| Formula | Case | Theory | Remark | Energy of the parent bulk crystal relative to the bulk monoclinic (P21/c) phase [meV per cation] |
|---|---|---|---|---|
| unsupported (101) nanosheet comprising 8 cationic layers of orthorhombic Pca21-HfO2 | polar axis along c, 3 NH3 adsorbed on each surface per 36 Å² cell | PBEsol on r2SCAN+rVV10 geometries | not checked against measurements | 60.0 |
| t-ZrO2 (100) slab in vacuum (P42/nmc, 3 cation layers) | indices in the a, b, c = 3.6, 3.6, 5.2 Å setting, adsorbate-free | LDA on r2SCAN+rVV10 geometries | not checked against measurements | 54.7 |